Sc3AuN [Imma] by DFT (r2SCAN) → bulk modulus 129 GPa
Sc<sub>5</sub>Pd<sub>3</sub> [P4/mmm] by DFT (r2SCAN) → bulk modulus 92 GPa
Ti2Ta2C3 [R-3m] by DFT (r2SCAN) → bulk modulus 260 GPa
La4Ti3O12 [R-3] by DFT-PBEsol → bulk modulus 165 GPa
Rb<sub>4</sub>SeS [P4/mmm] by r2SCAN+rVV10 → bulk modulus 17 GPa
Li2ZnSnS4 [Pc] by DFT (r2SCAN) → bulk modulus 42 GPa
RhCd<sub>8</sub>Sn<sub>7</sub>Sb<sub>8</sub>As<sub>8</sub> [P1] by r2SCAN+rVV10 → bulk modulus 51 GPa
CaTa<sub>11</sub>Si<sub>24</sub> [C2] by DFT (r2SCAN) → bulk modulus 180 GPa
Bi4Te3Se3 [R3m] by r2SCAN+rVV10 → bulk modulus 31 GPa
AgS<sub>2</sub> [Pa-3] by DFT (r2SCAN) → bulk modulus 65 GPa
Al4B6O15 [R3] by DFT (r2SCAN) → bulk modulus 113 GPa
Bi<sub>8</sub>VSi<sub>7</sub>O<sub>28</sub> [P1] by DFT (r2SCAN) → bulk modulus 68 GPa